Computed values

Ti(HF2)F2 (space group C2/m) by DFT-r2SCAN => magnetization M 0.17 Bohr magnetons per atom